Computed values

At the HSE06 on r2SCAN geometries level, 1.3×10²¹ cm⁻³ Zn-doped SiC (polytype 4H, P63mc, Si-site dopant fraction 2.78%) (ordered array of neutral impurities on hexagonal (h) sites, 4 nearest-neighbor C, pure host's r2SCAN lattice, local symmetry 3m, spin-orbit coupling neglected) (remark: not checked against measurements; another form is close in energy, and other methods may prefer it; one dopant per cell can't show mixed charge states) shows a number of free charge carriers in the host bands per impurity atom of 0.00.
At the LAK on r2SCAN geometries level, MgZnO$_{2}$ (Pmc21) with 12.5% of the Zn sites occupied by Hf (2.6×10²¹ cm⁻³) (chemically ordered alloy, periodic neutral impurities, r2SCAN lattice of the undoped host, spin-orbit coupling neglected) (remark: not checked against measurements; the host is distorted throughout the cell; one dopant per cell can't show mixed charge states) shows a number of free charge carriers in the host bands per impurity atom of 0.00.
According to LAK on r2SCAN geometries, AlN:Se (P6_3mc, N_Se = 6.7×10²⁰ cm⁻³, substitutional on 1.39% of the N sublattice) (periodic neutral doping, host r2SCAN lattice, single mirror plane at the site, without spin-orbit coupling) (remark: not checked against measurements; one dopant per cell can't show mixed charge states) has a number of free charge carriers in the host bands per impurity atom of 0.00.
According to LAK on r2SCAN geometries, 3.0×10²¹ cm⁻³ Tl-doped SiC (polytype 4H, P63mc, C-site dopant fraction 6.25%) (ordered array of neutral impurities on hexagonal (h) sites, 4 nearest-neighbor Si, pure host's r2SCAN lattice, local symmetry 3m, spin-orbit coupling neglected) (remark: not checked against measurements; the structure may be peculiar to so small a cell; another form is close in energy, and other methods may prefer it; one dopant per cell can't show mixed charge states) has a number of free charge carriers in the host bands per impurity atom of 0.00.